Computed values

Si2CGe (space group P3m1), (11-20) surface, 8.5 Å film; DFT (PBEsol); mean nearest-neighbour (NN) spacing: 2.069 angstrom; slab thickness d between the centres of the outermost atoms: 8.656 angstrom; shortest interatomic distance d_min: 1.786 angstrom
CoTe (space group P63/mmc), (10-10) facet, 10.0 Å thick film; DFT (PBEsol); mean nearest-neighbour (NN) spacing: 2.511 angstrom; slab thickness d between the centres of the outermost atoms: 8.739 angstrom; shortest interatomic distance d_min: 2.472 angstrom
α-MnTe, (11-20) facet, 6.3 Å thick film; DFT (PBE) (remark: not the ground state); mean nearest-neighbour (NN) spacing: 2.711 angstrom; slab thickness d between the centres of the outermost atoms: 4.514 angstrom; shortest interatomic distance d_min: 2.699 angstrom
HfO2 (space group P42/nmc); DFT (PBEsol) (remark: doubtful); mean nearest-neighbour (NN) spacing: 2.076 angstrom; mean separation ⟨d⟩ between hafnium and its 4 closest neighbors: 2.076 angstrom
NiRu (space group R-3m), (11-20) facet, 3.9 Å thick film; DFT (PBE); mean nearest-neighbour (NN) spacing: 2.429 angstrom; slab thickness d between the centres of the outermost atoms: 2.393 angstrom; shortest interatomic distance d_min: 2.362 angstrom
Ga2SbBi (space group I-42d), (110) surface, 4.5 Å film; DFT (PBE); mean nearest-neighbour (NN) spacing: 2.680 angstrom; slab thickness d between the centres of the outermost atoms: 3.000 angstrom; shortest interatomic distance d_min: 2.649 angstrom
BiO2Y2 (space group I4/mmm), (101) facet, 7.4 Å thick film; DFT (PBEsol); mean nearest-neighbour (NN) spacing: 2.365 angstrom; slab thickness d between the centres of the outermost atoms: 5.844 angstrom; shortest interatomic distance d_min: 2.088 angstrom
SeTe2Zn3 (space group Imm2), (100) facet, 6.3 Å thick film; DFT (PBEsol); mean nearest-neighbour (NN) spacing: 2.469 angstrom; slab thickness d between the centres of the outermost atoms: 4.620 angstrom; shortest interatomic distance d_min: 2.384 angstrom
Fe2O3 (space group R-3c), (0001) facet, 8.8 Å thick film; DFT (PBEsol); mean nearest-neighbour (NN) spacing: 1.834 angstrom; slab thickness d between the centres of the outermost atoms: 7.511 angstrom; shortest interatomic distance d_min: 1.799 angstrom
ordered Zr0.2Ti0.8N (space group I4/mmm), (110) facet, 8.5 Å thick film; DFT-LDA; mean nearest-neighbour (NN) spacing: 2.023 angstrom; slab thickness d between the centres of the outermost atoms: 6.733 angstrom; shortest interatomic distance d_min: 1.932 angstrom
HfS2Se2Sn, ultrathin sheet; DFT (PBEsol); mean nearest-neighbour (NN) spacing: 2.586 angstrom; thickness d from the bottommost to the topmost atom: 3.258 angstrom; lattice constant a: 7.326 angstrom; b: 7.431 angstrom; mean separation ⟨d⟩ between selenium and its 3 closest neighbors: 2.684 angstrom; mean separation ⟨d⟩ between sulfur and its 3 closest neighbors: 2.569 angstrom
Cr2SbTe (space group P-6m2), (11-20) facet, 6.0 Å thick film; DFT (PBEsol); mean nearest-neighbour (NN) spacing: 2.651 angstrom; slab thickness d between the centres of the outermost atoms: 4.181 angstrom; shortest interatomic distance d_min: 2.625 angstrom
FeMnPdSi (space group F-43m), (110) facet, 4.1 Å thick film; DFT (PBEsol); mean nearest-neighbour (NN) spacing: 2.400 angstrom; slab thickness d between the centres of the outermost atoms: 2.465 angstrom; shortest interatomic distance d_min: 2.338 angstrom
AlBN2, (11-20) film, about 9 Å thick ({110} on the underlying cubic axes), with As for the outermost N; DFT (PBE); mean nearest-neighbour (NN) spacing: 1.648 angstrom; thickness d from the bottommost to the topmost atom: 9.219 angstrom; distance from a substituted site to the nearest host atom in the film: 2.094 angstrom
orthorhombic MnCoSi (space group Pnma), (100) surface, 5.7 Å film; DFT (PBE); mean nearest-neighbour (NN) spacing: 2.301 angstrom; slab thickness d between the centres of the outermost atoms: 4.935 angstrom; shortest interatomic distance d_min: 2.197 angstrom
Ti2CO2 (space group I-4m2), (100) surface, 8.2 Å film; DFT (PBEsol); mean nearest-neighbour (NN) spacing: 1.889 angstrom; slab thickness d between the centres of the outermost atoms: 7.303 angstrom; shortest interatomic distance d_min: 1.764 angstrom
Ca2O4Sn (space group Pbam), (010) facet, 9.7 Å thick film; DFT (PBEsol); mean nearest-neighbour (NN) spacing: 2.125 angstrom; slab thickness d between the centres of the outermost atoms: 8.423 angstrom; shortest interatomic distance d_min: 2.027 angstrom
hexagonal antiperovskite Ba3NSb (space group P63/mmc), (11-20) surface, 7.6 Å film; DFT (PBE); mean nearest-neighbour (NN) spacing: 2.819 angstrom; slab thickness d between the centres of the outermost atoms: 6.708 angstrom; shortest interatomic distance d_min: 2.528 angstrom
ordered Sb2Se0.5Te2.5 (space group C2/m), (010) facet, 4.2 Å thick film; DFT (PBEsol); mean nearest-neighbour (NN) spacing: 2.720 angstrom; slab thickness d between the centres of the outermost atoms: 3.870 angstrom; shortest interatomic distance d_min: 2.615 angstrom
alpha-cristobalite O2Si, (001) facet, 5.3 Å thick film; DFT (PBEsol); mean nearest-neighbour (NN) spacing: 1.568 angstrom; slab thickness d between the centres of the outermost atoms: 3.758 angstrom; shortest interatomic distance d_min: 1.522 angstrom
2H graphite (C), ultrathin sheet, 4L; rev-vdW-DF2; mean nearest-neighbour (NN) spacing: 1.423 angstrom; thickness d from the bottommost to the topmost atom: 10.02 angstrom; mean interlayer distance: 3.339 angstrom
ordered Cd0.5Zn0.5Te (space group P3m1), (11-20) facet, 6.8 Å thick film; DFT (PBE); mean nearest-neighbour (NN) spacing: 2.683 angstrom; slab thickness d between the centres of the outermost atoms: 5.030 angstrom; shortest interatomic distance d_min: 2.610 angstrom
Si3N4, (0001) film, about 7 Å thick, with Sb for the outermost N; DFT (PBEsol); mean nearest-neighbour (NN) spacing: 1.794 angstrom; thickness d from the bottommost to the topmost atom: 8.592 angstrom; distance from a substituted site to the nearest host atom in the film: 2.906 angstrom
CMoNTa (space group P3m1), (11-20) facet, 5.9 Å thick film; DFT (PBE); mean nearest-neighbour (NN) spacing: 2.073 angstrom; slab thickness d between the centres of the outermost atoms: 4.189 angstrom; shortest interatomic distance d_min: 2.023 angstrom
Ru2PtNi (space group Cm), (010) surface, 8.0 Å film; DFT (PBEsol); mean nearest-neighbour (NN) spacing: 2.510 angstrom; slab thickness d between the centres of the outermost atoms: 6.636 angstrom; shortest interatomic distance d_min: 2.463 angstrom
C4RuSc3 (space group Immm), (100) facet, 6.6 Å thick film; DFT (PBEsol); mean nearest-neighbour (NN) spacing: 1.834 angstrom; slab thickness d between the centres of the outermost atoms: 5.093 angstrom; shortest interatomic distance d_min: 1.349 angstrom
beta-BMn, (001) facet, 8.2 Å thick film; DFT (PBE); mean nearest-neighbour (NN) spacing: 1.938 angstrom; slab thickness d between the centres of the outermost atoms: 7.005 angstrom; shortest interatomic distance d_min: 1.698 angstrom
Mg3ICl5 (space group P31m), sheet, 1 layer; r²SCAN+D3(BJ); mean nearest-neighbour (NN) spacing: 2.539 angstrom; thickness d from the bottommost to the topmost atom: 3.211 angstrom; lattice constant a: 6.400 angstrom
ordered NiGe0.5Si0.5 (space group Pmc21), (010) facet, 16.9 Å thick film; DFT (PBEsol); mean nearest-neighbour (NN) spacing: 2.286 angstrom; slab thickness d between the centres of the outermost atoms: 15.43 angstrom; shortest interatomic distance d_min: 2.216 angstrom
As2FeKNi (space group I-4m2), (100) facet, 7.6 Å thick film; DFT (PBE) (remark: doubtful); mean nearest-neighbour (NN) spacing: 2.507 angstrom; slab thickness d between the centres of the outermost atoms: 6.944 angstrom; shortest interatomic distance d_min: 2.189 angstrom
AlGa2NP2 (space group Cm), (010) facet, 3.7 Å thick film; DFT (PBE); mean nearest-neighbour (NN) spacing: 2.003 angstrom; slab thickness d between the centres of the outermost atoms: 2.757 angstrom; shortest interatomic distance d_min: 1.821 angstrom
Br6FeNi2 (space group C2/m), ultrathin sheet, thickness 1 layer; rev-vdW-DF2; mean nearest-neighbour (NN) spacing: 2.545 angstrom; thickness d from the bottommost to the topmost atom: 2.987 angstrom; lattice constant a: 3.649 angstrom; b: 19.04 angstrom